DFT results

## Cd3ZnS4 (Amm2)
rSCAN results
calculated band gap E_g: 1.65 eV

## Cs2MnTe2 (C2/c)
PBEsol results
calculated widest gap in the density of states around E_F: 1.991 eV
calculated highest occupied to lowest unoccupied eigenvalue gap: 1.991 eV

## PtAuIn4(11-20) surface (R-3m), thickness t = 9.3 Å
r2SCAN results
work function φ: 4.40 eV

## ZrV2CN2(11-20) surface (P3m1), thickness t = 4.5 Å
r2SCAN results
surface formation energy: 2.51 J m⁻²